compound & symmetry & functional & computed absorption onset relative to the band gap [eV] & optical absorption edge at 10 μm⁻¹ (direct transitions only) [eV] & α at 589 nm (direct transitions only) [per μm] & limiting efficiency of a 0.5-micrometre-thick solar cell based on the direct absorption spectrum [%] \\
\hline
NiPd₃S₄ & P4₂/m & r2SCAN shifted to the HSE06 gap & 0.36 & 1.77 & 30 & 22.3 \\
ZnGa2S4 & R-3m & r2SCAN+rVV10 shifted to the HSE06 gap & 0.55 & 4.22 & 0.00 & 7.0 \\
GaPSe₄ & I-4 & r2SCAN+rVV10 shifted to the HSE06 gap & 0.75 & 3.21 & 0.00 & 3.8 \\
Tl₆WO₁₂ & R-3 & r2SCAN shifted to the HSE06 gap & 0.44 & 2.91 & 2.1 & 19.8 \\
RbTlOsCl₆ & C2 & r2SCAN+rVV10 shifted to the HSE06 gap & 0.01 & 3.22 & 6.1 & 23.3 \\
Sn₄GeSe₆ & Cc & r2SCAN+rVV10 shifted to the HSE06 gap & 0.12 & 1.81 & 28 & 29.1 \\
NaMnP & P4/nmm & r2SCAN shifted to the HSE06 gap & 0.46 & 2.54 & 0.00 & 14.6 \\
KSnBi & P6₃mc & r2SCAN+rVV10 shifted to the HSE06 gap & 0.11 & 1.40 & 42 & 0.4 \\